First-principles data

RuH2(PF3) on CsCl-structured RuSi(110), mixed Ru/Si termination / rev-vdW-DF2 (remark: this method missed its lab check) / E_form using solid Ru and HF, PH3 and H2 gases as references: -2.36 eV
cobalt monosilicide in #198, Fe_Co / RPBE (remark: it's magnetic in only some functionals) / μ_Fe of the defect atom (local, > 0 if aligned with the cell moment): 0.00 Bohr magnetons
hydroxylated (-111) face of monoclinic-phase HfO2 bearing 2.3 terminal and 2.3 bridging OH groups per square nanometer, C atom (bonded to 3 H and Si; one of 3 alike) of intact adsorbed trimethyl(pyrrolidino)silane, coverage 0.76 per nm² / PBEsol ΔSCF on r2SCAN+rVV10 geometries (remark: its lab check passed, but had no case like this) / C 1s BE (vs. E_vac of the adsorbate-free surface, one-point calibration to experiment): 289.24 eV
Cu(111) (clean surface), surface Cu atom (bonded to 9 Cu, and to O of the adsorbate; level with the adsorbate-free surface's top heavy atom; one of 3 alike) beside intact adsorbed SO2, coverage 1.14 per nm² / r2SCAN+rVV10 / smallest bonded Cu–Cu distance: 2.45 Å / max. Cu-Cu bond distance: 2.74 Å / bond length between surface Cu and adsorbate O: 2.04 Å
bare W(110), reaction Mo(C6H6)2 → Mo(C6H6)* + C6H6*, 1.13 nm² cell, gas at 10 Pa / transition-state theory on rev-vdW-DF2//r2SCAN+rVV10 (remark: this method missed its lab check on sticking probabilities; a higher saddle may lie on the way; a structure isn't fully relaxed; crowded by its periodic images; the adsorbed molecule has a nearly broken bond; with estimated vibrations) / log10 of the net turnover frequency in s⁻¹ at 150 °C, neglecting competing reactions: -3.1 / log10 of the net turnover frequency in s⁻¹ at 250 °C, neglecting competing reactions: 0.1 / log10 of the net turnover frequency in s⁻¹ at 350 °C, neglecting competing reactions: 2.3 / log10 of the net turnover frequency in s⁻¹ at 450 °C, neglecting competing reactions: 3.3
amorphous Al2O3 with 7.2 OH per nm², reaction O-H* + MoO2Cl2 → O-MoO2Cl* + HCl at a full inhibitor layer of 1,3-diisopropylimidazol-2-ylidene (bound by IiPr → IiPr*; 0.9 per nm²), 1.11 nm² cell, gas at 10 Pa / transition-state theory on HSE06-D3(BJ)//r2SCAN+rVV10 (remark: not checked against measurements; one patch of a glass that a learned potential made; the slab has a lower form; with estimated vibrations) / activation energy for reaction out of the adsorbed state from the Arrhenius equation at 400 °C: 0.79 eV / log10 k_fwd (k_fwd in s⁻¹, adsorbed reactant) at 400 °C: 7.3 / log10(k_rev/s⁻¹) at 400 °C: 7.0 / Arrhenius activation energy for product desorption into the gas phase at 400 °C: 0.68 eV / log10[k_des(product) (s⁻¹)] at 400 °C: 10.1 / log10 of the reactive sticking probability at 400 °C: 0.0
interstitial O in a stack of orthorhombic Hf0.5Zr0.5O2 between TiN(111) electrodes, 1.2 Å from the electrode's outer plane at interface 2, 6.3×10¹³ per cm² / r2SCAN (remark: one site in one model; the oxide holds a little charge at the Fermi level; only its sign was checked against measurements) / change in n-type Schottky barrier height, ΔSBH_n (positive with rising EWF): -0.02 eV
CH2 adsorbed on bare Ir(111), coverage 0.98 per nm², intact / RPBE (remark: the same calculation in r2SCAN+rVV10 missed its lab check; at best metastable, as a reacted form is lower in r2SCAN+rVV10) / adsorption energy, defined as E(adsorbate/surface) − E(surface) − E(free adsorbate): -3.83 eV
beta-silicon nitride in #176, H_N, on the 2c site with 3 Si neighbours at a mean 1.73 Å, in the growth that favours it most, with chemical potentials relative to the elements of -0.71 eV for H and -2.23 eV for N / r2SCAN with HSE06 band edges (remark: not checked against measurements) / formation energy E_f of the defect with charge +2 for a Fermi level at the top of the valence band: -0.26 eV / formation energy E_f of the defect with charge +1 for a Fermi level at the top of the valence band: 2.00 eV / formation energy E_f of the defect with charge 0 for a Fermi level at the top of the valence band: 3.95 eV / formation energy E_f of the defect with charge -1 for a Fermi level at the top of the valence band: 8.57 eV / formation energy E_f of the defect with charge -2 for a Fermi level at the top of the valence band: 12.87 eV / defect formation energy with EF halfway between the VBM and CBM: 3.95 eV
O interstitial in an amorphous In-Zn mixed oxide (In:Zn = 2:1 by moles of metal), at a site where it rests at charge 0 as a peroxide ion, with O bonded to In at 2.20 Å, In at 2.26 Å, and O bonded to In at 2.18 Å, In at 2.26 Å, In at 2.31 Å / r2SCAN (remark: a learned potential made the glass; not checked against measurements, and a related check on crystals missed; one site in one model) / (0/2-) defect level above the top of the valence band: 0.43 eV
OH-terminated disordered RuO2 layer on Ru(0001) at 3.8 OH/nm², modelling native ruthenium oxide, reaction aniline → NHPh* + H* (by N-H scission), 1.57 nm² cell / RPBE//r2SCAN+rVV10 (remark: r2SCAN+rVV10 missed its lab check on barriers; its electronic state is in doubt; one patch of a glass that a learned potential made) / activation energy from the adsorbed state: 1.31 eV / ETS − E(separated reactants): 0.98 eV
NH3 adlayer on the Si-terminated NiSi2(111) surface, 1.15 nm² cell / rev-vdW-DF2 / work function at a coverage of 0.9 per nm²: 3.77 eV / adsorbate Bader charge, averaged over the adlayer, at 0.9 adsorbates/nm²: 0.02 e / work function at a coverage of 3.5 per nm²: 2.20 eV / adsorbate Bader charge, averaged over the adlayer, at 3.5 adsorbates/nm²: -0.06 e / work function at a coverage of 4.3 per nm²: 2.13 eV / adsorbate Bader charge, averaged over the adlayer, at 4.3 adsorbates/nm²: -0.10 e